Calculated properties

InNaSiF₆ [P312, trigonal] by GGA-PBEsol → softest optical mode frequency at q = 0 (negative if unstable) 37.95 cm-1, mean high-frequency relative permittivity 2.255, direction-averaged n(0) 1.502, refractive index difference ne − no 0.015
BaSrAg2S2Se [Cm], at 1 GPa by GGA-PBEsol → calculated bandgap 0.98 eV
Na2HgTe2 [I4/mmm] by GW (G0W0 from PBEsol) → calculated bandgap 2.07 eV
ZrS₂ (zirconium(IV) sulfide) [R3̄m, rhombohedral] by rev-vdW-DF2 → volume per atom 23.1 Å³ per atom